Calculated properties

Within MACE-MPA-0 (machine-learned potential), the (100) surface plane of Au1 Ba1 Sc1 (P4/nmm, no. 129) (7.2 Å film) is found to have a γ_surf of 0.56 J/m^2.

The (100) surface of CsGaH4 (Pnma) (9.9 Å film) was studied in r2SCAN meta-GGA (remark: doubtful: the cells may differ in a second way, such as a distortion that only some of them made, so their differences needn't come from the stated change), where its γ_surf equals 0.15 J/m^2.